oxygen vacancy (V_O) in low-density amorphous InGaZnO4 (ρ = 4.75 g/cm³), 168-atom supercell, sample 4 by HSE06 (relaxed in HSE06) (remark: a learned potential made the glass; not checked against measurements; corrected for the glass's own relaxation) => long-range migration barrier from the deepest site (charge +2) 1.53 eV